compound & case & theory & remark & shortest bond from adsorbate I to surface Si [Å] & longest Nb-I bond length within the adsorbate [Å] \\
\hline
NbI$_{5}$ on NbSi$_{2}$(10$\bar{1}$2) with Si termination and an I precoverage of 5.2 per nm² & supercell area of 1.53 nm² & rev-vdW-DF2 & it may split as it lands & 2.74 & 3.02 \\